At the HSE06 ΔSCF on r2SCAN geometries level, a Ga atom (neighbours O at 1.83, 1.84 and 1.85 Å; H at 1.63 Å; nearest metal Ga at 3.07 Å; 1.63 Å from the defect) at an O vacancy holding one H (charge +1; as H on metal; the missing O was bonded to 1 In, 1 Ga and 2 Zn; nearest metals Ga at 1.8 Å, Zn at 2.2 Å, In at 2.5 Å, Zn at 2.9 Å and Ga at 3.2 Å) in amorphous 1:1:2 indium-gallium-zinc oxide (remark: not checked against measurements; a learned potential made the glass; without the cell's charged background, about 0.2 eV higher per unit of positive charge) shows a core-level Ga 2p binding-energy shift (relative to its element's mean in the defect-free film) of 0.22 eV. At the r2SCAN ΔSCF level, a Ga atom (neighbours O at 1.82, 1.85, 1.90 and 1.90 Å; nearest metal Ga at 3.11 Å; 2.47 Å from the defect) at interstitial H (charge +1; as a hydroxyl; nearest metals Ga at 2.3 Å, Ga at 2.5 Å, Ga at 2.6 Å, Ga at 3.0 Å and Ga at 3.2 Å) in In-Ga-O in the amorphous phase (In:Ga at. ratio 1:5) (remark: not checked against measurements; a learned potential made the glass; without the cell's charged background, about 0.2 eV higher per unit of positive charge) shows a core-level Ga 2p binding-energy shift (relative to its element's mean in the defect-free film) of 0.29 eV. At the LAK ΔSCF on r2SCAN geometries level, a Ga atom (neighbours O at 1.79, 1.83, 1.89 and 1.93 Å; nearest metal Zn at 3.16 Å; 2.5 Å from the defect) at interstitial H (charge +1; as a hydroxyl; nearest metals Ga at 2.5 Å, Zn at 2.6 Å, In at 3.0 Å, Zn at 3.0 Å and Zn at 3.1 Å) in amorphous 1:3:6 indium-gallium-zinc oxide (remark: not checked against measurements; a learned potential made the glass; without the cell's charged background, about 0.2 eV higher per unit of positive charge) shows a core-level Ga 2p binding-energy shift (relative to its element's mean in the defect-free film) of 0.46 eV. According to LAK ΔSCF on r2SCAN geometries, a Ga atom (with a share of the trapped electrons; neighbours O at 1.96, 1.97 and 1.97 Å; nearest metal Zn at 2.41 Å; 2.56 Å from the defect) at interstitial H (charge -1; as a hydroxyl; nearest metals Zn at 2.4 Å, Ga at 2.5 Å, Ga at 2.6 Å, Zn at 2.7 Å and Ga at 3.0 Å) in amorphous Ga-Zn oxide (Ga:Zn = 1:1) (remark: not checked against measurements; a learned potential made the glass; metals trap two of the electrons; includes a lasting rearrangement of the glass; without the cell's charged background, about 0.2 eV higher per unit of positive charge) has a core-level Ga 2p binding-energy shift (relative to its element's mean in the defect-free film) of -0.12 eV. According to LAK ΔSCF on r2SCAN geometries, a metal with a share of the trapped electrons at an O vacancy (charge 0) in amorphous 10:1:1 indium-gallium-zinc oxide (remark: not checked against measurements; a learned potential made the glass; some sites may ionize in a larger cell; some sites aren't minima in HSE06; some sites include a lasting rearrangement of the glass) has a core-level Ga 2p binding-energy shift (relative to its element's mean in the defect-free film, mean over 7 sites where that is Ga) of -0.43 eV, a core-level Ga 2p binding-energy shift (relative to its element's mean in the defect-free film, lowest of 7 sites where that is Ga) of -0.85 eV, a core-level Ga 2p binding-energy shift (relative to its element's mean in the defect-free film, highest of 7 sites where that is Ga) of 0.14 eV and a scatter (1σ) of the core-level Ga 2p binding-energy shift (over 7 sites where that is Ga) of 0.39 eV. At the LAK ΔSCF on r2SCAN geometries level, a Ga atom (with a share of the trapped electrons; neighbours O at 1.84, 1.85 and 1.90 Å; nearest metal Ga at 2.66 Å; 1.54 Å from the defect) at an O vacancy (charge 0; the missing O was bonded to 2 Ga and 1 Zn; nearest metals Ga at 1.5 Å, Ga at 1.6 Å, Zn at 1.9 Å, Ga at 3.5 Å and Zn at 3.5 Å) in amorphous 1:3:2 indium-gallium-zinc oxide (remark: not checked against measurements; a learned potential made the glass) shows a core-level Ga 2p binding-energy shift (relative to its element's mean in the defect-free film) of -0.10 eV. According to PBEsol ΔSCF on HSE06 geometries, a Ga atom (bonded to 3 N at 1.97 to 2.07 Å and 1 Ga at 2.76 Å; 1.8 Å from the defect's centre; 4.1 Å into the GaN from the interface at the N face (000-1) of GaN) at an N vacancy (charge -1; 3.3 Å into the GaN from the interface at the N face (000-1) of GaN) in a stack of Si3N4 on the polar faces of GaN (remark: atoms' shifts narrowly missed their lab check; one small model of the interface) has a core-level Ga 2p binding-energy shift (relative to the mean line inside the GaN without the defect) of -0.56 eV, an initial-state part of the Ga 2p shift (relative to the mean line inside the GaN without the defect) of -0.07 eV and a final-state (screening) part of the Ga 2p shift (relative to the mean line inside the GaN without the defect) of -0.49 eV. At the LAK ΔSCF on r2SCAN geometries level, a Ga atom (with a share of the trapped electrons; neighbours O at 1.89, 1.91 and 2.00 Å; nearest metal Ga at 2.54 Å; 1.4 Å from the defect) at an O vacancy (charge 0; the missing O was bonded to 3 Ga; nearest metals Ga at 1.4 Å, Ga at 1.7 Å, Ga at 2.3 Å, Ga at 3.0 Å and Ga at 3.6 Å) in Ga2O3 (amorphous) (remark: not checked against measurements; a learned potential made the glass) shows a core-level Ga 2p binding-energy shift (relative to its element's mean in the defect-free film) of -0.54 eV. At the r2SCAN ΔSCF level, a Ga atom (neighbours O at 1.89, 1.91, 1.94 and 2.05 Å; H at 1.65 Å; nearest metal In at 3.15 Å; 1.65 Å from the defect) at an O vacancy holding two H (charge 0; as two H on metals; the missing O was bonded to 3 In and 1 Ga; nearest metals Ga at 2.1 Å, In at 2.2 Å, In at 2.2 Å, In at 2.3 Å and In at 3.6 Å) in In-Ga-O in the amorphous phase (In:Ga at. ratio 3:1) (remark: not checked against measurements; a learned potential made the glass) shows a core-level Ga 2p binding-energy shift (relative to its element's mean in the defect-free film) of 0.04 eV.